We ran PBEsol on polar orthorhombic (Pca21) HfO2 with La on 6.25% of the cation sites, Y on 6.25% of the cation sites and compensating vacancies on 3.12% of the O sites (stress-free, one quasi-random Hf28La2Y2O62 cell, uniform polarization reversal with the polar and spacer layers swapping roles) (remark: the same calculation in r2SCAN+rVV10 missed its lab check; real films switch at far lower fields) and found that its ideal coercive field from the steepest point of the switching energy profile, forward is 10.8 MV/cm and its intrinsic coercive field from the maximum slope of the switching path, backward is 5.5 MV/cm.

When polar o-ZrO₂ with 6.25% of the cations replaced by Al and 1.56% of the O sites left vacant as compensation ((111) epitaxial film, biaxial strain of 0%, alloy modelled by one Zr₃₀Al₂O₆₃ SQS, spatially uniform switching by oxygen transit through the metal planes, via Pbcm) is calculated with PBEsol (remark: the same calculation in r2SCAN+rVV10 missed its lab check; real films switch at far lower fields), the ideal coercive field from the steepest point of the switching energy profile, forward is 15.9 MV/cm and the intrinsic coercive field from the maximum slope of the switching path, backward is 13.9 MV/cm.

We ran r²SCAN on La–Ti co-doped polar o-phase ZrO₂ (Pca2_1) with La on 6.25% and Ti on 3.12% of cation sites, compensated by vacancies on 1.56% of O sites (fully relaxed, one Zr₂₉La₂TiO₆₃ SQS, uniform shift-across (SA) switching path through Pbcm, O passing through the cation planes) (remark: the same calculation in r2SCAN+rVV10 missed its lab check; real films switch at far lower fields) and found that its ideal coercive field from the steepest point of the switching energy profile, forward is 13.8 MV/cm and its intrinsic coercive field from the maximum slope of the switching path, backward is 13.0 MV/cm.

We ran PBEsol on polar orthorhombic (Pca21) ZrO2 with Sn on 12.5% of the cation sites (stress-free, one quasi-random Zr28Sn4O64 cell, uniform polarization reversal through the tetragonal structure) (remark: the same calculation in r2SCAN+rVV10 missed its lab check; real films switch at far lower fields) and found that its ideal coercive field from the steepest point of the switching energy profile, forward is 8.1 MV/cm and its intrinsic coercive field from the maximum slope of the switching path, backward is 10.6 MV/cm.

We ran r²SCAN+rVV10 on polar o-HfO₂ with 9.38% of the cations replaced by Ba and 4.69% of the O sites left vacant as compensation (fully relaxed, one Hf₂₉Ba₃O₆₁ SQS, uniform shift-across (SA) switching path through Pbcm, O passing through the cation planes) (remark: this method missed its lab check; a more distorted form of the stress-free polar phase is lower; includes an atom's hop to another site; real films switch at far lower fields) and found that its ideal coercive field from the steepest point of the switching energy profile, forward is 18.7 MV/cm and its intrinsic coercive field from the maximum slope of the switching path, backward is 17.9 MV/cm.

When polar o-Hf₀.₅Zr₀.₅O₂ with 6.25% of the cations replaced by Sc and 1.56% of the O sites left vacant as compensation ((111) film, 0% biaxial strain, Hf₁₅Zr₁₅Sc₂O₆₃ SQS cell, homogeneous polarization switching via the tetragonal phase) is calculated with PBEsol (remark: the same calculation in r2SCAN+rVV10 missed its lab check; real films switch at far lower fields), the ideal coercive field from the steepest point of the switching energy profile, forward is 11.4 MV/cm and the intrinsic coercive field from the maximum slope of the switching path, backward is 10.8 MV/cm.

We ran r²SCAN+rVV10 on ZrO₂, polar orthorhombic phase (Pca21) ((001) film at -2% in-plane biaxial strain, single-domain switching, cross-plane oxygen motion through Pbcm) (remark: this method missed its lab check; real films switch at far lower fields) and found that its ideal coercive field from the steepest point of the switching energy profile, forward is 13.7 MV/cm and its intrinsic coercive field from the maximum slope of the switching path, backward is 13.7 MV/cm.

When Ti-alloyed polar Pca2₁ Hf₀.₅Zr₀.₅O₂ with Ti on 6.25% of cation sites ((001) epitaxial film, biaxial strain of -2%, alloy modelled by one Hf₁₅Zr₁₅Ti₂O₆₄ SQS, spatially uniform switching by oxygen transit through the metal planes, via Pbcm) is calculated with r²SCAN (remark: the same calculation in r2SCAN+rVV10 missed its lab check; real films switch at far lower fields), the ideal coercive field from the steepest point of the switching energy profile, forward is 16.3 MV/cm and the intrinsic coercive field from the maximum slope of the switching path, backward is 16.2 MV/cm.

When polar o-HfO₂ with 3.12% of the cations replaced by Ca and 1.56% of the O sites left vacant as compensation ((001) epitaxial film, biaxial strain of +3%, alloy modelled by one Hf₃₁CaO₆₃ SQS, spatially uniform switching by oxygen transit through the metal planes, via Pbcm) is calculated with LDA (remark: the same calculation in r2SCAN+rVV10 missed its lab check; real films switch at far lower fields), the ideal coercive field from the steepest point of the switching energy profile, forward is 16.7 MV/cm and the intrinsic coercive field from the maximum slope of the switching path, backward is 16.7 MV/cm.

When wurtzite Al0.75Sc0.25N with B on 8.33% of the cation sites ((0001) film at +3% biaxial strain, one quasi-random Al32Sc12B4N48 cell, uniform polarization reversal through the layered hexagonal structure) is calculated with r²SCAN+rVV10 (remark: this method missed its lab check; real films switch at far lower fields), the ideal coercive field from the steepest point of the switching energy profile, forward is 19.2 MV/cm and the intrinsic coercive field from the maximum slope of the switching path, backward is 18.6 MV/cm.

We ran r²SCAN+rVV10 on wurtzite-type Al₀.₆₇Sc₀.₃₃N containing O at 6.25% of anion sites and charge-balancing cation vacancies at 2.08% of cation sites (zero stress, single Al₃₁Sc₁₆N₄₅O₃ SQS, homogeneous polarization switching via the nonpolar h-BN-like phase) (remark: this method missed its lab check; real films switch at far lower fields) and found that its ideal coercive field from the steepest point of the switching energy profile, forward is 13.2 MV/cm and its intrinsic coercive field from the maximum slope of the switching path, backward is 12.9 MV/cm.

When polar orthorhombic (Pca21) Hf0.5Zr0.5O2 with Gd on 6.25% of the cation sites and compensating vacancies on 1.56% of the O sites ((111) film at -2% biaxial strain, one quasi-random Hf15Zr15Gd2O63 cell, uniform polarization reversal through the tetragonal structure) is calculated with PBEsol (remark: the same calculation in r2SCAN+rVV10 missed its lab check; real films switch at far lower fields), the ideal coercive field from the steepest point of the switching energy profile, forward is 8.3 MV/cm and the intrinsic coercive field from the maximum slope of the switching path, backward is 6.5 MV/cm.